Calculated properties

compound & space group & system & method & remark & formation energy [eV] \\
\hline
trigonal scandium gallium aluminum nitride (ScGa$_{2}$AlN$_{4}$) & P3m1 & neutral Ga vacancy ($\mathrm{V_{Ga}}$) (site 1 of 2), 32-atom host supercell, chemical potentials taken from the elemental phases & PBE & doubtful & 6.61 \\